3C-SiC (space group F-43m), P(i), ground-state configuration along the migration path
functional: HSE
remark: a rival form or path lies close; not checked against measurements
min eig(P_ij), elastic dipole tensor, q = +1, E_F − E_VBM = 0 (positive for expansion): 28.8 eV
elastic dipole tensor, middle principal component, q = +1, E_F at VBM, positive if the defect expands the lattice: 31.3 eV
largest elastic dipole eigenvalue at charge +1, Fermi energy at the valence-band maximum (positive if the lattice expands): 46.5 eV